r2SCAN+rVV10 predicts that layered hexagonal (held flat) GaN with Zn on 8.33% of the cation sites and Zr on 8.33% of the cation sites (stress-free, one quasi-random Ga40Zn4Zr4N48 cell) has an average AIM (Bader) charge of Ga of 1.69 e, an average AIM (Bader) charge of Zn of 1.13 e, an average AIM (Bader) charge of Zr of 2.33 e and an average AIM (Bader) charge of N of -1.70 e.

r2SCAN gives Heusler InZrAu2 (relaxed using the r2SCAN functional) an average Fermi velocity of 8.38 ×10⁵ m/s.